Calculated properties

the aqueous cleavage of the Si-Si bond of SiF3-SiF3 (a cluster model of silicon) by OH⁻, 3 further explicit waters, etchant at 1 mol/L, associative path
functional: ωB97M-V/SMD//B3LYP-D4
remark: this method missed its lab check
electronic energy of the fourth transition state relative to the separated reactants (Si-O forms and 2 H transfers): -168.3 kJ/mol
E_elec(PC) rel. to isolated reactants: -298.2 kJ mol⁻¹